Computed values

Calculations on Ge-doped polar orthorhombic (Pca2_1) Hf0.5Zr0.5O2 with Ge on 3.12% of the cation sites and uncompensated vacancies on 1.56% of the O sites (zero pressure, one Zr16Hf15GeO63 SQS) with HSE06 on r²SCAN+rVV10 geometries (remark: not checked against measurements) yield a calculated VBM–CBM gap (counting any defect levels) of 3.82 eV.

With LDA + Landauer transport, we obtain for Mn at the Σ7 (21-30)[0001] symmetric tilt grain boundary in hcp Ru (substituting for Ru, 3.28 solute atoms per nm²) (remark: the same calculation in r2SCAN missed its lab check on pure metals' clean boundaries; what a magnetic solute adds depends strongly on the functional; may not be converged) an added area-specific resistance vs. the undoped boundary of 0.141 fΩ m², an area-specific resistance of 0.715 fΩ m², an electron reflection coefficient R (mean) of 51.1 % and a Landauer conductance per unit area of 0.7156 ×10¹⁵ S/m².

Calculations on one HF molecule in densified vitreous SiO2 with transition-state theory on r²SCAN+rVV10 (remark: not checked against measurements; the glass is a bond-switching model; uncertain by an order of magnitude or more; a real film may be far more permeable; in some cells a lower path may be missing) yield a common logarithm of the infinite-dilution permeability in mol m⁻¹ s⁻¹ Pa⁻¹ at T = 200 °C (median of 5 supercells) of -21.8, a common logarithm of the infinite-dilution permeability in mol m⁻¹ s⁻¹ Pa⁻¹ at T = 400 °C (median of 5 supercells) of -19.9 and a common logarithm of the infinite-dilution permeability in mol m⁻¹ s⁻¹ Pa⁻¹ at T = 900 °C (median of 5 supercells) of -17.8.

With r²SCAN, we obtain for O_C at the Si core of the 30° Shockley partial dislocation in SiC (carborundum) (F-43m) (Burgers vector 1/6⟨112⟩, line along ⟨110⟩, glide plane (111), core structure: glide set, with its core atoms paired along the line, one defect per 12.3 Å of line) (remark: this method missed its lab check in Si) an E_b to the dislocation (q = +2, E_b > 0 attractive) of 0.44 eV, an E_b to the dislocation (q = +1, E_b > 0 attractive) of 0.67 eV and an E_b to the dislocation (q = 0, E_b > 0 attractive) of 1.11 eV.

With harmonic transition-state theory on optB88-vdW//rev-vdW-DF2, we obtain for the reaction Ti(N(CH3)2)4* → Ti(CH3NCH2)(N(CH3)2)3* + H* on Si-terminated C54-TiSi2(111) precovered with 17.6 Ti per nm² (slab area 1.82 × 10⁻¹⁴ cm² per cell) (remark: the same calculation in rev-vdW-DF2 missed its lab check on clean surfaces' barriers; the barrier may be too high, as the path starts above the reactants' lowest state; the program warned about an electronic state; may be too fast, as any rise to the separated fragments isn't counted) a log10 of the reaction probability per incident gas molecule at 300 °C of 0.0.

With HISS, we obtain for an As_2O≡Ga• centre near the interface of Al2O3 on Ga-terminated GaAs(001) (0.5 Å into the GaAs from interface 2, the lower cation-terminated (001) face of GaAs against Al2O3, total charge +1, reaction: Ga-H → bare Ga + H in a nearby bond) (remark: one path at one site in one model; not checked against measurements) a backward barrier of 0.16 eV.

With HSE06 on r²SCAN geometries, we obtain for an O atom (bonded to 4 In at 2.08 to 2.41 Å) in In2O3 in the amorphous phase (undefected host, quenched structure no. 4) (remark: such values missed their lab check; a learned potential made the glass) a ¹⁷O NMR quadrupolar coupling parameter C_Q of -3.19 MHz.

With transition-state theory on r²SCAN+rVV10, we obtain for the reaction O-TiCl3* + H2O → O-TiCl2(OH)* + HCl (co-reactant's ligand exchange; following O-H* + TiCl4 → O-TiCl3* + HCl; the grafted Ti is bonded to one O and one OH of the surface) on a-InGaZnO4 surface, OH coverage 6.9 nm⁻² (slab model with a 1.16 nm² lateral cell) (remark: this method missed its lab check on barriers; one patch of a glass that a learned potential made; the products lie above the transition state) a log10 of the rate constant in s⁻¹ from the adsorbed state at 400 °C of 7.9.

Calculations on the reaction [C2H5O]* + Mo(NtBu)2(NMe2)2 → NMe2* + [C2H5O]Mo(NtBu)2(NMe2) (Mo(NtBu)2(NMe2)2 = bis(tert-butylimido)bis(dimethylamido)molybdenum) at a full inhibitor layer of ethanol (bound by EtOH + OH* → C2H5O* + H2O; 5.4 per nm²) on amorphous Al2O3 with 7.2×10¹⁴ OH/cm² (cell footprint 1.11 nm², gas pressure set to 10 Pa) with transition-state theory on r²SCAN+rVV10 (remark: not checked against measurements; from a constrained structure, not a true saddle; in the adsorbed product the ligand only bridges to the surface; one patch of a glass that a learned potential made; the constraint may raise the top; the products lie above the transition state; the slab has a lower form; with estimated vibrations) yield a log10 of the rate constant of the reverse reaction in s⁻¹ at 250 °C of 9.0.

With rev-vdW-DF2//r²SCAN+rVV10, we obtain for the etch step (*N)2TiF2 + H2O(g) → (*N)TiF2(OH) + *NH (H2O breaking the Ti-N back bond; once the site has reacted with 1 HF; Ti in place of the reacting Si atom; the site also has a dative bond to *NH2) on β-Si3N4(0001) with 6.0 NH2 and 6.0 NH per nm² (1.50 nm² cell) (remark: not checked against measurements; other bonds change too) a reaction energy E_rxn of product formation at the best site located, referenced to infinitely separated reactants of -1.14 eV.

Calculations on the band of the bend of H bonded to Ge and Si (mixed with the bend of SiH bonded to three Si; the lower in wavenumber of 2 such; one mode per cell) at the reacting site after the step GeH3* → GeH* + H2(g) (at two bonded surface atoms (Si-GeH3 and Si-H)) on otherwise H-covered Si(110) (1.3 nm² cell) with GGA-PBEsol (remark: the product may have lower forms) yield a harmonic vibrational frequency of 606 cm^-1.

Calculations on the second transition state in the aqueous cleavage of the Ge-Ge bond of Ge(GeH3)3-GeH3 (a cluster model of germanium) by OH⁻ (3 further explicit waters, etchant at 1 mol/L, direct path with no adduct; at this point: H transfer) with B3LYP-D4/C-PCM yield a length of the Ge–Ge bond to the leaving group of 4.148 angstrom and a magnitude of the imaginary vibrational frequency of 1312 cm^-1.

Calculations on the gas-phase dissociative electron attachment e⁻ + HfCl3(OSiMe3) → HfCl3⁻ + OSiMe3 with r²SCAN-D4//ωB97X-D3(BJ) (remark: not checked against measurements) yield a 0 K thermochemical threshold energy of 4.91 eV.

With ωB97M-V//ωB97X-D3(BJ), we obtain for anion dissociation (IrH(CO)4⁻ → Ir(CO)4 + H⁻, gas phase) (remark: not checked against measurements) a dissociation energy at 0 K of 2.92 eV.

Calculations on an In atom (neighbours O at 2.09, 2.09, 2.12, 2.21 and 2.30 Å; nearest metal Ga at 3.11 Å; 4.92 Å from the defect) at an O vacancy (charge +1; the missing O was bonded to 3 Ga and 1 Zn; nearest metals Ga at 1.7 Å, Ga at 2.0 Å, Ga at 2.4 Å, Zn at 2.6 Å and Ga at 3.6 Å) in amorphous In-Ga-Zn oxide (In:Ga:Zn = 1:4:1) with r²SCAN (remark: a learned potential made the glass; this form is never the stable one in HSE06) yield a s-channel spin population in the atom's projector augmented-wave sphere of 0.005 electrons, an atomic p spin population (PAW sphere) of 0.002 electrons and a d contribution to the atomic spin moment inside the PAW sphere of 0.000 electrons.

With rev-vdW-DF2, we obtain for CH3NCH2* on Rh(111) (remark: this method missed its lab check) a binding energy to the surface (negative if bound) of -1.77 eV and a reaction energy to form it from the gases CH4, NH3 and H2 of 1.34 eV.

Calculations on Mo(CH2CHCH2)4* + O* → Mo(CH2CHCH2)3(CH2CHCH)* + OH* on Mo(110) with RPBE//rev-vdW-DF2 (remark: this method puts whole depositions too far uphill) yield a surface reaction energy ΔE, each adsorbate in its own cell of -2.06 eV.

Calculations on a Cd substitutional on Hf in m-hafnium dioxide (total magnetic moment 1 μB for q = +1 and 0 μB for q = 0) with HSE (remark: the same atoms are lower as another defect; from an extrapolated curve; such values missed their lab check) yield a reorganization energy in charge state +1, from the optimized geometry of charge state 0 of 1.00 eV and a HR factor, q = +1, starting at the q = 0 geometry of 29.

Calculations on a surface Ni atom (bonded to 4 Si, and to Ga of the adsorbate; 0.1 Å below the adsorbate-free surface's top heavy atom) beside reacted GaMe3 (split into CH3Ga (on Ni and Si) and 2 × CH3 (on Si)) on clean NiSi(010) slab (Miller indices referred to the Pnma cell with b shortest) (adsorption density 0.89 nm⁻²) with RPBE ΔSCF on r²SCAN+rVV10 geometries (remark: its lab check passed, but had no case like this; the thin slab distorts; the surface is metastable, as it has a lower form; other products may be lower) yield an E_B(Ni 2p3/2) − E_B(substrate Ni 2p3/2) of -0.54 eV.

With HSE06 on r²SCAN geometries, we obtain for an O atom (bonded to 3 In and 1 Zn at 2.07 to 2.26 Å) in amorphous In-Zn mixed oxide with a molar In-to-Zn ratio of 5:1 (undefected host, quenched structure no. 1) (remark: such values missed their lab check; a learned potential made the glass) a ¹⁷O NMR quadrupolar coupling parameter C_Q of 2.92 MHz.

Calculations on La/F co-substituted TiO2 (α-PbO2 type, 16 f.u., 1 La replacing Ti and 1 F replacing O) (lowest in energy of the arrangements tried, cell shape and volume relaxed) with HSE06 on r²SCAN+rVV10 geometries (remark: the same calculation in r2SCAN+rVV10 missed its lab check; the rutile cell is partly reconstructed; the rutile cell can't hold a distortion that may lower it; the α-PbO2-type cell is partly reconstructed; these methods wrongly put other TiO2 phases below rutile; the α-PbO2-type cell's phonons weren't tested) yield a total energy referenced to the rutile polymorph of -34.7 meV per formula unit.

With r²SCAN+rVV10, we obtain for an antiparallel bilayer of PtSe2 on HfSe2 with its upper layer shifted 5/6 of the cell's long diagonal from AbC CbA stacking (sites lettered from the bottom, anions in capitals, strained to a common lattice, AbC AcB is at 1/3) (remark: not checked against measurements) a ΔE vs. AbC AcB stacking of 57.71 meV per unit cell, a spacing of the atomic planes bounding the van der Waals gap of 3.497 angstrom and an electrostatic potential step Δφ across the slab (vacuum above minus below) of 25.4 mV.

With ωB97M-V/SMD//B3LYP-D4 with 12 explicit outer waters, we obtain for [Sc(H2O)7]3+ + H3SiO4- = [Sc(H3SiO4)(H2O)5]2+ + 2 H2O (aqueous) (ligand, in any protonation state: silicate) (remark: this method missed its lab check; the method's mean absolute error on like measurements is 1.8 log units) a log10 of the association constant at 25 °C of 7.5 and a standard Gibbs free energy change for the reaction at 25 °C of -42.9 kJ mol⁻¹.

With HSE, we obtain for a missing N atom paired with the H interstitial in wurtzite aluminium nitride (charge +1, spin 1/2, about C1 symmetry, nucleus: Al with 3 N at 1.85 to 1.89 Å, 3.17 Å from the atom with the most spin) (remark: this charge is never the stable one; the isotropic part lacks core polarization) a smallest-magnitude principal value of the ²⁷Al hyperfine tensor of 195 MHz, a principal ²⁷Al hyperfine coupling of second-largest magnitude of 196 MHz and a principal ²⁷Al hyperfine coupling of largest magnitude of 258 MHz.

With optB88-vdW//r²SCAN+rVV10, we obtain for the reaction Ru(tmm)(CO)3 → Ru(CO)3* + tmm* (Ru(tmm)(CO)3 = tricarbonyl(trimethylenemethane)ruthenium) at a full inhibitor layer of 2,2,6,6-tetramethyl-3,5-heptanedione (enol) (bound by Hthd → C11H19O2* + ½ H2; 1.3 per nm²) on clean (111) facet of Cu (1.48 nm² of surface per supercell) (remark: not checked against measurements; from a constrained structure, not a true saddle; the inhibitors move aside, over an unknown barrier; the top may be a constrained point on the way into the layer) a transition-state energy relative to the separated reactants of 0.70 eV and a shift of the transition-state energy by the inhibitor, inhibited less uninhibited surface, each at its best site of 0.80 eV.

Calculations on the reaction GeCl4 → GeCl3* + Cl* on clean germanium (100) surface with p(2×2) ordering of buckled dimers (1.28 nm² of surface per supercell) with optB88-vdW//r²SCAN+rVV10 (remark: r2SCAN+rVV10 missed its lab check on barriers; a lower path may exist) yield an activation energy from the adsorbed state of 0.23 eV and a transition-state energy relative to the separated reactants of -0.33 eV.

Calculations on H transfer from adsorbed SiH3OC(CH3)(CHC(CH3)(O)) to the Si-terminated (011) surface of MnP-type RhSi (lattice constants b < a < c) to form SiH2OC(CH3)(CHC(CH3)(O))* and H* with harmonic transition-state theory on optB88-vdW//rev-vdW-DF2 (remark: the same calculation in rev-vdW-DF2 missed its lab check on barriers; the saddle is mainly another motion than the bond's breaking) yield a log10 of the backward rate constant in site⁻¹ s⁻¹ at 300 °C and unit coverages of 1.1 and a log10 of the reaction probability per incident gas molecule at 300 °C of 0.0.

Calculations on a free-standing 0.63 nm diameter [110] nanowire of Nb (Im-3m) (8 atoms per repeat) with r²SCAN (remark: this method missed its lab check on elements' work functions) yield a work function of 3.60 eV.

Calculations on the aqueous cleavage of the Si-N bond of Si(NH2)3-NHSi(CH3)3 (a cluster model of SiCN) by HF with H3O⁺ (3 further explicit waters, etchant at 1 mol/L, its parts already together, an alternative to the lowest path found, associative path) with r²SCAN-D4/SMD//B3LYP-D4 (remark: this method missed its lab check; ωB97M-V's Si-N barriers are far below those from measured etch rates) yield a Gibbs energy of activation at 25 °C taken as the largest increase from the reactants or any preceding minimum of 54.4 kJ mol⁻¹.

Calculations on RP Ba3Ti2O7 ((001) film at +2% biaxial strain, space group Fmm2, the ideal Ruddlesden-Popper cell's axes a ≤ b, single domain at 0 K and fixed strain) with r²SCAN+rVV10 with PBEsol's Born charges and ε∞ (remark: this method missed its lab check) yield a mean static relative permittivity of 28.3, an out-of-plane ε(0) of 23.2, a static dielectric tensor component ε_aa of 30.9, a static dielectric tensor component ε_bb of 30.9 and a static dielectric constant along c of 23.2.

Calculations on monoclinic HfO2 (P21/c), 6.25% Si on cation sites, with adjacent dopant planes stacked along the polar phase's c axis (supercell of Hf30Si2O64, σ_ij = 0 for all components) with r²SCAN+rVV10 (remark: not checked against measurements) yield an energy difference from the polar Pca2_1 phase, E − E(Pca2_1) of -28.6 meV per formula unit.

Calculations on gaseous AlHBr2 (name: dibromohydridoaluminium) with B2GP-PLYP-D3(BJ)//ωB97X-D3(BJ) (remark: not checked against measurements) yield an electron affinity E(optimized neutral) − E(optimized anion) of 1.07 eV and an anion VDE of 2.16 eV.